Task: estimate the RPBE//r2SCAN+rVV10 result for the reaction 1/2 Cl2(g) → Cl(surface) on initially bare NiSi(010), in the setting Pnma, whose b is the shortest axis, after adsorbing 0.9 Cl per nm² (1.13 nm² cell) (remark: not checked against measurements; the starting surface has a lower form).
Answer: average reaction energy from zero to this coverage -2.07 eV

Q: What does rev-vdW-DF2//r2SCAN+rVV10 give for the reaction N(surface) + 3 HCl(g) → 3 Cl(surface) + NH3(g) on reconstructed bare β-Si$_3$N$_4$(0001) after substitution of Cl for N (2.7 N sites per nm², 3 Cl per site) (1.50 nm² cell) (remark: not checked against measurements; a rebuilt layer, which a real surface needn't reach; its edge-sharing tetrahedra may be unusually reactive)?
A: The average reaction energy from zero to this coverage is -4.88 eV and the mean ΔE$_{rxn}$ from 2.0 nm⁻² up to this coverage is 1.39 eV.

Task: estimate the (RPA+rSE)@PBEsol//r2SCAN+rVV10 result for the reaction O(surface) + 2 HCl(g) → 2 Cl(surface) + H2O(g) on originally bare rutile-type SnO$_2$(110) slab with 1.6 O nm⁻² removed and 2 Cl added in place of each (1.29 nm² cell) (remark: not checked against measurements; sensitive to the slab's thickness).
Answer: average reaction energy from zero to this coverage -1.92 eV

Q: What does rev-vdW-DF2//r2SCAN+rVV10 give for the reaction 1/2 O2(g) → O(surface) on initially bare Ru(0001), after adsorbing 15.9 O per nm² (0.76 nm² cell) (remark: r2SCAN+rVV10 missed its lab check)?
A: The average reaction energy from zero to this coverage is -2.32 eV and the mean ΔE$_{rxn}$ from 11.9 nm⁻² up to this coverage is -1.56 eV.

Q: What does r2SCAN+rVV10 give for the reaction S(g) → S(surface) on initially bare Ir(111), after adsorbing 3.9 S per nm² (0.76 nm² cell) (remark: this method missed its lab check)?
A: The average reaction energy from zero to this coverage is -5.69 eV.

Q: What does r2SCAN+rVV10 give for the reaction 1/2 H2(g) → H(surface) on clean Pt(111) surface after uptake of 3.7 H atoms/nm² (0.80 nm² cell) (remark: this method missed its lab check; r2SCAN+rVV10's magnetism here may be an artefact)?
A: The average reaction energy from zero to this coverage is -0.57 eV and the mean ΔE$_{rxn}$ from 1.2 nm⁻² up to this coverage is -0.56 eV.

Q: What does r2SCAN+rVV10 give for the reaction F(g) → F(surface) on clean W(110) surface after uptake of 21.2 F atoms/nm² (0.85 nm² cell) (remark: this method missed its lab check; a rebuilt layer, which a real surface needn't reach)?
A: The average reaction energy from zero to this coverage is -4.75 eV.

Q: What does r2SCAN+rVV10 give for the reaction OH(surface) + HBr(g) → Br(surface) + H2O(g) on hydroxyl-terminated anatase-phase TiO$_2$(001) carrying 4.7 singly coordinated OH groups per nm², after 4.7 OH groups per nm² were each replaced by one Br (1.28 nm² cell) (remark: not checked against measurements)?
A: The average reaction energy from zero to this coverage is -0.09 eV and the mean ΔE$_{rxn}$ from 3.1 nm⁻² up to this coverage is -0.07 eV.

Task: estimate the RPBE//r2SCAN+rVV10 result for the reaction 1/2 N2(g) → N(surface) on clean Al(110) surface after uptake of 4.4 N atoms/nm² (0.90 nm² cell) (remark: r2SCAN+rVV10 missed its lab check; a rebuilt layer, which a real surface needn't reach).
Answer: average reaction energy from zero to this coverage -1.04 eV and mean ΔE$_{rxn}$ from 2.2 nm⁻² up to this coverage -1.26 eV

Task: estimate the rev-vdW-DF2//r2SCAN+rVV10 result for the reaction HCl(g) → HCl(surface, split or whole) on (010)-oriented β-Ga$_2$O$_3$ with a hydroxylated surface (5.8 bridging and 5.8 terminal OH per nm²), treated with HCl to an adsorbed density of 5.8 nm⁻² (1.37 nm² cell) (remark: not checked against measurements; a rebuilt layer, which a real surface needn't reach).
Answer: average reaction energy from zero to this coverage -1.10 eV and mean ΔE$_{rxn}$ from 4.4 nm⁻² up to this coverage -1.15 eV

Task: estimate the rev-vdW-DF2//r2SCAN+rVV10 result for the reaction 1/2 S2(g) → S(surface) on clean Cu(110) surface after uptake of 5.6 S atoms/nm² (0.72 nm² cell) (remark: r2SCAN+rVV10 missed its lab check).
Answer: average reaction energy from zero to this coverage -2.39 eV and mean ΔE$_{rxn}$ from 2.8 nm⁻² up to this coverage -2.34 eV

Task: estimate the HSE06//r2SCAN+rVV10 result for the reaction O(surface) + 2 HF(g) → 2 F(surface) + H2O(g) on initially clean, siloxane-terminated α-quartz SiO$_2$(0001) with 7.0 O/nm² replaced by F (2 F per O) (1.44 nm² cell) (remark: not checked against measurements; a rebuilt layer, which a real surface needn't reach).
Answer: average reaction energy from zero to this coverage -1.23 eV and mean ΔE$_{rxn}$ from 4.9 nm⁻² up to this coverage -0.67 eV

Q: What does rev-vdW-DF2//r2SCAN+rVV10 give for the reaction H(surface) + HI(g) → I(surface) + H2(g) on Si(111), with one H on each top Si atom, after replacing 0.9 H per nm² by I (1.15 nm² cell) (remark: r2SCAN+rVV10 missed its lab check on metals)?
A: The average reaction energy from zero to this coverage is -1.00 eV.

Q: What does HSE06//r2SCAN+rVV10 give for the reaction OH(surface) + HCl(g) → Cl(surface) + H2O(g) on surface-hydroxylated hexagonal La$_2$O$_3$(0001) with a rearranged, OH-bearing structure, after replacement of 10.0 × 10¹⁴ OH/cm² with Cl (1.20 nm² cell) (remark: not checked against measurements; a rebuilt layer, which a real surface needn't reach)?
A: The average reaction energy from zero to this coverage is -0.79 eV and the mean ΔE$_{rxn}$ from 7.5 nm⁻² up to this coverage is -0.96 eV.

Task: estimate the r2SCAN+rVV10 result for the reaction F(g) → F(surface) on bare RuAl(110) following fluorine adsorption, 1.0 × 10¹⁴ cm⁻² F added (1.00 nm² cell) (remark: this method missed its lab check; r2SCAN+rVV10's magnetism here may be an artefact).
Answer: average reaction energy from zero to this coverage -4.63 eV

Q: What does HSE06//r2SCAN+rVV10 give for the reaction 1/2 H2(g) → H(surface) on initially bare diamond(100), with symmetric dimers (2×1), after adsorbing 19.8 H per nm² (1.01 nm² cell) (remark: r2SCAN+rVV10 missed its lab check on metals; a rebuilt layer, which a real surface needn't reach; r2SCAN+rVV10's magnetism here may be an artefact)?
A: The average reaction energy from zero to this coverage is -1.60 eV and the mean ΔE$_{rxn}$ from 15.8 nm⁻² up to this coverage is 0.16 eV.